{"formula": "Ti2PdAu3", "sg": "P4mm", "xc": "MACE-MPA-0 (machine-learned potential)", "elastic constant C44 [GPa]": 73.10, "Poisson's ratio (Hill average)": 0.327}